When C<sub>2</sub>LiMnO<sub>6</sub> (No. 148) is calculated with r2SCAN, the atomic volume is 9.2 Å3/atom. We ran optB88-vdW on Si (No. 139) (remark: doubtful) and found that its Fermi-surface average of v<sub>F</sub> is 16.78 10⁵ m/s. We ran optB86b-vdW on ordered Zr<sub>0.5</sub>Ti<sub>0.5</sub>GeO<sub>4</sub> (No. 82) (+2.4% (001) biaxial strain, out-of-plane dimension fixed) and found that its directional harmonic mean hole mass ⟨1/m<sub>h</sub>*⟩⁻¹ is 0.987 m_e. When HgS<sub>3</sub>Zn<sub>2</sub> (No. 1) is calculated with r2SCAN, the calculated minimum direct band gap is 1.435 eV.